Calculations on In2BNP2 (Cm) with r2SCAN yield a mean first-shell distance ⟨R⟩ for the In site of 2.215 angstrom.

Calculations on In2O3 (C2/m) with r2SCAN yield a mean first-shell distance ⟨R⟩ for the In site of 2.239 angstrom.

With r2SCAN, we obtain for RbInBiH (P3m1) (remark: doubtful) a mean first-shell distance ⟨R⟩ for the In site of 1.829 angstrom.

Calculations on In2Si2S5O (Cm) with HSE06 yield a mean first-shell distance ⟨R⟩ for the In site of 2.295 angstrom.

With rev-vdW-DF2, we obtain for ScIn3Se4Te2 (Cm) a mean first-shell distance ⟨R⟩ for the In site of 2.956 angstrom.

Calculations on RbLi3In4H4 (Pm) with PBEsol yield a mean first-shell distance ⟨R⟩ for the In site of 1.860 angstrom.

Calculations on YIn4 (P21/m) with PBEsol (remark: doubtful: a label or description may not fit the structure that was computed) yield a mean first-shell distance ⟨R⟩ for the In site of 3.172 angstrom.

With r2SCAN, we obtain for PdAuAg2In6 (P2) a mean first-shell distance ⟨R⟩ for the In site of 2.992 angstrom.

Calculations on Sc3Au2Zn2In2 (Cm) with r2SCAN yield a mean first-shell distance ⟨R⟩ for the In site of 3.006 angstrom.

With r2SCAN, we obtain for In5N2Sb3 (Cm) a mean first-shell distance ⟨R⟩ for the In site of 2.440 angstrom.

With PBEsol, we obtain for AuAg2In4 (C2/m) a mean first-shell distance ⟨R⟩ for the In site of 2.953 angstrom.

With r2SCAN, we obtain for In5NPSb3 (Cm) a mean first-shell distance ⟨R⟩ for the In site of 2.622 angstrom.